Simulation summary

1. Ni9Si2Sb (P4/mmm, tetragonal): HISS (remark: doubtful: the average over energy may be far from the value at the Fermi level itself, and can even change the other way) DOS near EF (about ±0.4 eV) 0.277 states/eV per atom
2. Fe2PtPdNi8 (P4/mmm, tetragonal): r2SCAN DOS near EF (about ±0.4 eV) 0.781 states/eV per atom, near-EF spin polarization -57.68 %, largest local magnetic moment (spin contribution) 3.203 Bohr magnetons
3. A15 triniobium aluminide, Mg on the Al site, 1 in every 16 substituted: PBEsol DOS near EF (about ±0.4 eV) 1.244 states/eV per atom
4. Mg5Rh2Pt (Pbam, orthorhombic), neutral missing Mg atom (13-fold site), simulation box of 32 atoms: MS-B86bl DOS near EF (about ±0.4 eV) 0.367 states/eV per atom
5. MgHf3Pd4 (P4/mmm, tetragonal): r²SCAN+SOC DOS near EF (about ±0.4 eV) 0.733 states/eV per atom
6. Ba3CaGa3 (P6_3/mmc, hexagonal), neutral missing Ca atom, simulation box of 42 atoms: mBEEF DOS near EF (about ±0.4 eV) 0.611 states/eV per atom
7. Y5PtSe4 (Fmmm, orthorhombic), S on the Se site (site 1 of 2), 1 in every 12 substituted: BEEF-vdW DOS near EF (about ±0.4 eV) 0.564 states/eV per atom
8. AgP2VS6, sheet: r2SCAN (remark: not the ground state) DOS near EF (about ±0.4 eV) 0.226 states/eV per atom, near-EF spin polarization 60.27 %, largest local magnetic moment (spin contribution) 1.809 Bohr magnetons
9. Pd2Cu7Al2Sn (Imm2, orthorhombic): PBEsol DOS near EF (about ±0.4 eV) 0.338 states/eV per atom, ΔH_mix relative to Pd2Cu7Sn3 (Imm2) and Pd2Cu7Al3 (Imm2) 6.509 meV atom⁻¹
10. YZn2Al2 (I4/mmm, tetragonal), In on the Al site, x_In = 10%: GAM DOS near EF (about ±0.4 eV) 0.264 states/eV per atom
11. Ta3Sn (Pm-3n, cubic), Be on the Sn site, x_Be = 25%: vdW-DF-cx (remark: doubtful: the average over energy may be far from the value at the Fermi level itself, and can even change the other way) DOS near EF (about ±0.4 eV) 1.023 states/eV per atom
12. ScIn2S4 (Imma): HSE06 DOS near EF (about ±0.4 eV) 0.350 states/eV per atom
13. Y8RuIrSe6 (Immm, orthorhombic): vdW-DF DOS near EF (about ±0.4 eV) 0.595 states/eV per atom
14. ordered Ba0.75Sr0.25Au (Im-3m, cubic), neutral Sr self-interstitial, simulation box of 32 atoms: HSE06 DOS near EF (about ±0.4 eV) 0.625 states/eV per atom
15. NpB2 (P6/mmm), neutral H interstitial, 24-atom cell: LDA (remark: doubtful: the cells may differ in a second way, such as a distortion that only some of them made, so their differences needn't come from the stated change) DOS near EF (about ±0.4 eV) 0.951 states/eV per atom, total spin moment ms of the cell 0.000 Bohr magnetons, largest local magnetic moment (spin contribution) 0.000 Bohr magnetons
16. Ni6AuIn4Bi (P-6m2, hexagonal), Cd on the In site (site 2 of 3), 1 in every 12 substituted: BEEF-vdW DOS near EF (about ±0.4 eV) 0.650 states/eV per atom
17. CaCu3 (R-3m, rhombohedral): r2SCAN DOS near EF (about ±0.4 eV) 0.381 states/eV per atom
18. Ti7RhAl4C4 (P-3m1), middle pair: PBEsol DOS near EF (about ±0.4 eV) 0.471 states/eV per atom, pairwise interaction energy ΔE_int (positive = repulsive) -0.258 eV
19. La2Cu2Ga (P4/mbm): LDA DOS near EF (about ±0.4 eV) 0.759 states/eV per atom
20. dizirconium carbide (Zr2C) (P-3m1, trigonal): HISS DOS near EF (about ±0.4 eV) 0.526 states/eV per atom
21. W2Mo8Cr (C2/m, monoclinic): HSE12 DOS near EF (about ±0.4 eV) 0.406 states/eV per atom
22. Ba2Ag3InAl4 (P-4m2), neutral Ba vacancy, 30-atom cell: HSE06 DOS near EF (about ±0.4 eV) 0.469 states/eV per atom
23. SrCaZn2Si2 (P-3m1, trigonal): r2SCAN DOS near EF (about ±0.4 eV) 0.222 states/eV per atom
24. Ni3Sn2Sb (Cmcm, orthorhombic): EV93 DOS near EF (about ±0.4 eV) 0.483 states/eV per atom